1. Fe4Pt3Ni2 (space group C2/m): BEEF-vdW magnetic moment per atom 1.50 Bohr magnetons per atom